DFT results

| formula | symmetry | case | theory | remark | result | lab value |
|---|---|---|---|---|---|---|
| zircon-type ZrSiO4 | - | - | GGA-PBEsol | - | lowest optical phonon at the zone centre (negative if imaginary) 127.3 cm⁻¹; mean electronic relative permittivity 4.186; long-wavelength refractive index (mean over directions) 2.046; birefringence (extraordinary less ordinary index) 0.054 | electronic permittivity 3.84 (zircon, at optical frequencies, approximate), refractive index 1.923 (zircon, white light), size of the birefringence 0.059 (zircon, at 589 nm) |
| InBN2 | R3 | at 5 GPa | PBE+D3(BJ) | - | density of states within about 0.4 eV of the Fermi level 0.055 states/eV per atom | - |
| InSbSeTe2 | Imm2 | - | GGA-PBEsol | - | density of states within about 0.2 eV of the Fermi level 0.418 states/eV per atom | - |
| Pr2O3 | P-3m1 | +3% uniaxial strain along [1-100] | GGA-PBEsol | - | density of states within about 0.2 eV of the Fermi level 2.184 states/eV per atom; spin polarisation near the Fermi level 100 %; largest spin moment on one atom 1.861 μB; energy relative to the unstrained cell 4.108 meV/atom; uniaxial stress, positive in tension 3.226 GPa | - |
| CuCo3 | R-3m | - | SevenNet-0 (machine-learned potential) | - | lowest optical phonon at the zone centre (negative if imaginary) 45.16 cm⁻¹ | - |
| Cs2SnBr6 | Fm-3m | - | PET-MAD-S 1.6 (machine-learned potential) | without LO-TO splitting | highest zone-center phonon frequency 207 cm⁻¹ | highest zone-centre phonon 222 cm⁻¹ (298 K, nu3 (t1u) mode) |
| příbramite (CuSbSe2) | Pnma | +1.5% biaxial strain in the (001) plane | r²SCAN | - | volume 24.4 Å³ per atom | - |
| In7GaAsSb7 | R3m | -1.2% uniaxial strain along [0001] | GGA-PBE | - | mean transverse strain 0.289 % | - |
| BiSb3Te6 | - | freestanding sheet, +1% biaxial strain in its plane | HSE | - | calculated smallest direct gap 1.254 eV | - |
| KLaTi2O6 | I-42m | -0.8% biaxial strain in the (001) plane | GGA-PBE | - | lattice constant a 5.488 Å; lattice constant c 7.989 Å; density 5.104 g/cm³; mean distance to the nearest neighbour 2.097 Å; shortest distance from O to its first shell of neighbours 1.966 Å; longest distance from O to its first shell of neighbours 1.997 Å | - |
| AgCuPdSn | R3m | at 12 GPa | r²SCAN | - | density of states within about 0.2 eV of the Fermi level 0.293 states/eV per atom | - |
| Rb2Ni3S4 | Fmmm | -2.25% uniaxial strain along [010], other dimensions held | GGA-PBEsol | without LO-TO splitting | highest zone-center phonon frequency 389 cm⁻¹ | - |